DFT results

According to HSE06+D3(BJ)//r²SCAN+rVV10, Ru_4 cluster on monolayer WS2 (lowest-energy structure found, unreacted with the surface) (remark: the same calculation in r2SCAN+rVV10 missed its lab check; rests on an intact structure that is metastable against reacting with the surface) has a dissociation energy into adsorbed 2-atom and 2-atom clusters of 2.33 eV.
According to DFT-PBEsol, a 4-atom Ru cluster on monolayer WSe2 (lowest form found, unreacted with the surface) (remark: the same calculation in r2SCAN+rVV10 missed its lab check; rests on an intact structure that is metastable against reacting with the surface) has a dissociation energy into adsorbed 2-atom and 2-atom clusters of 4.59 eV.
At the DFT-PBEsol level, Ru_4 on TiN(111) whose next N layer is fully replaced by O (lowest-energy structure found, unreacted with the surface) (remark: the same calculation in r2SCAN+rVV10 missed its lab check; rests on an intact structure that is metastable against reacting with the surface; an idealized termination) shows a dissociation energy into adsorbed 2-atom and 2-atom clusters of 4.03 eV.
According to DFT-PBEsol, Ta_4/AlN(10-10) (clean surface) (lowest-energy structure found, unreacted with the surface) (remark: the same calculation in r2SCAN+rVV10 missed its lab check; rests on an intact structure that is metastable against reacting with the surface; the flat form isn't level) has a dissociation energy into adsorbed 2-atom and 2-atom clusters of 3.56 eV.
According to HSE06+D3(BJ)//r²SCAN+rVV10, Ni_4 cluster on α-cristobalite SiO2(101) functionalized with F at 4.9 per nm² (lowest-energy structure found, unreacted with the surface) (remark: the same calculation in r2SCAN+rVV10 missed its lab check; rests on an intact structure that is metastable against reacting with the surface; the program warned about an electronic state) has a dissociation energy into adsorbed 2-atom and 2-atom clusters of 1.75 eV.
According to rev-vdW-DF2, Mo_4 cluster on monolayer MoTe2 (lowest-energy structure found, unreacted with the surface) (remark: the same calculation in r2SCAN+rVV10 missed its lab check; rests on an intact structure that is metastable against reacting with the surface) has a dissociation energy into adsorbed 2-atom and 2-atom clusters of 3.13 eV.
At the rev-vdW-DF2 level, W_4 on clean β-Si3N4(0001) (lowest-energy structure found, unreacted with the surface) (remark: the same calculation in r2SCAN+rVV10 missed its lab check; rests on an intact structure that is metastable against reacting with the surface; the surface is metastable, as it has a lower form) shows a dissociation energy into adsorbed 2-atom and 2-atom clusters of -0.44 eV.
At the rev-vdW-DF2 level, a 4-atom Ru cluster on monolayer MoS2 (lowest form found, unreacted with the surface) (remark: the same calculation in r2SCAN+rVV10 missed its lab check; rests on an intact structure that is metastable against reacting with the surface) shows a dissociation energy into adsorbed 2-atom and 2-atom clusters of 2.83 eV.